At the r²SCAN level, Ca6TiO8 (#225) shows a wavenumber ν̃ of the most intense IR line of 252 cm-1, a highest infrared intensity among the vibrational modes of 4019 km/mol, a sum of infrared (IR) band intensities of 11990 km/mol and a highest infrared-active longitudinal optical mode frequency of 614 cm-1.